{"compound": "Ru", "space_group": "Fm-3m", "system": "Sn on Ru's site at the intrinsic stacking fault on (111)", "method": "PBEsol on rescaled r2SCAN geometries (VASP)", "remark": "not checked against measurements; the reference site may not be converged", "E_seg at the site nearest the fault plane, negative for binding [eV]": 0.752, "E_seg at the most stable site near the fault, negative for binding [eV]": -0.075}